The (12-1) surface of LaAs2 (P21/c) was studied in r²SCAN, where its surface energy equals 0.82 J/m2.